First-principles data

We ran r²SCAN ΔSCF on r²SCAN+rVV10 geometries on a surface Si atom (bonded to 3 O and F, and to N of the adsorbate; 0.9 Å below the adsorbate-free surface's top heavy atom) beside intact adsorbed Mo(NtBu)2(NMe2)2 on amorphous SiO2 surface at a coverage of 4.1 F atoms per nm² (surface coverage 0.69 nm⁻²) (remark: its lab check passed, but had no case like this; one small patch, and a learned potential made the glass; the surface is metastable, as it has a lower form) and found that its Si 2p3/2 core-level binding energy (CLBE, from the surface's pre-adsorption vacuum level, aligned to one measured peak) is 109.20 eV, its Si 2p3/2 chemical shift referenced to the substrate's own Si 2p3/2 line is -0.31 eV, its initial-state term of ΔEB(Si 2p3/2) relative to the substrate line is 0.08 eV and its relaxation contribution to the Si 2p3/2 chemical shift with respect to the substrate peak is -0.39 eV.

We ran r²SCAN+rVV10 on the reaction O-H* + SiCl4 → O-SiCl3* + HCl (first ligand exchange) on hydroxylated C-type (bixbyite) In2O3(111) with 3.4 bridging OH per nm² (simulation box cross-sectional area: 1.78 nm2) and found that its Δμz per cell (z outward, surface after the step minus surface before, any gaseous product removed) is -0.36 e Å.

When the (Be_{In}–Mg_{In}) defect complex in zinc-blende InP (space group F-43m) (ground-state structure at each charge state q) is calculated with r2SCAN, the relaxation volume in charge state 0 is -11.7 Å³, the lowest (most negative or least positive) strain derivative of the formation energy among defect orientations, (001) biaxial tension, q = 0 is 11 meV/%, the (dE_f/dε_∥)_max over orientations, (001) biaxial strain, tension positive, q = 0 is 113 meV/%, the dE_f/dε for uniaxial stress ∥ [110] (ε > 0 in tension, q = 0, min. over orientations) is 1 meV/% and the dE_f/dε for uniaxial stress ∥ [110] (ε > 0 in tension, q = 0, max. over orientations) is 78 meV/%.

We ran HSE06 on the (C_{N}–Va_{N}) defect complex in β-Si3N4 (space group P6_3/m) (N sites: CN = 3 to Si, d_avg = 1.74 Å, and CN = 3 to Si, d_avg = 1.74 Å, M = 0 μB (q = -2), 1 μB (q = -3)) (remark: the pair isn't bound at some charges; such energies were too low in their lab check) and found that its vertical excitation energy from the defect level to the CBM, initial charge state -3 is 1.07 eV and its Eem for hole capture at q = -3 (vertical, if radiative) is 4.69 eV.

When O on N's site with added H near the interface of Si3N4 on the polar faces of GaN (3.9 Å inside GaN from interface 1, Si3N4/GaN on the (0001) Ga face) is calculated with r2SCAN (remark: one site in one model; shallow levels aren't counted), the q(EF = E_VBM), GaN is 2 e and the stable charge state at the CBM of GaN is 0.00 e.

When an ordered monolayer of the phosphonic acid C6H2F5O3P (R-PO(OH)2 → RPO3H* + ½ H2, R = pentafluorophenyl) on clean Al(111) (2.9 molecules/nm², 1 per cell) is calculated with rev-vdW-DF2 (remark: this kind of calculation missed its lab check; such changes were mostly too negative; a thicker slab binds a little more weakly), the work-function modification Δϕ due to the coating is -0.34 eV.

We ran PBEsol ΔSCF on r²SCAN+rVV10 geometries on a surface Cu atom (bonded to 9 Cu, and to O of the adsorbate; 0.1 Å above the adsorbate-free surface's top heavy atom; one of 3 alike) beside the adsorbed product of the step H2O → OH* + H* (H2O dissociates at a bond to H) on clean Cu(111) (surface coverage 1.14 nm⁻²) (remark: the product may have lower forms) and found that its Cu 2p3/2 binding energy (referenced to the Fermi level, calibrated to one measured line) is 932.40 eV and its Cu 2p3/2 chemical shift referenced to the substrate's own Cu 2p3/2 line is -0.41 eV.

When an O atom (bonded to 1 In, 1 Ga and 2 Zn; 2.50 Å from the defect) at an O vacancy holding two H (charge 0; as two H on metals; the missing O was bonded to 1 In, 1 Ga and 2 Zn; nearest metals In at 2.1 Å, Zn at 2.1 Å, Zn at 2.1 Å, Ga at 2.5 Å and Zn at 3.4 Å) in amorphous phase of In-Ga-Zn-O with 1:1:2 cation stoichiometry is calculated with r2SCAN (remark: not checked against measurements; a learned potential made the glass; with the core hole its sign may differ), the initial-state chemical shift of the O 1s binding energy from its mean in the defect-free film is 0.87 eV and the initial-state contribution to the O 1s binding energy shift, referenced to the same atom with no defect present is 0.14 eV.